Formula	Method	Remark	Ec − EF at the interface [eV]	EF − Ev at the interface [eV]
ThGe(100) deposited on AgInSe₂(110)	r²SCAN+rVV10 with HSE06 band edges	this method failed a lab check: a barrier's change between two metals on one substrate	-0.14	1.03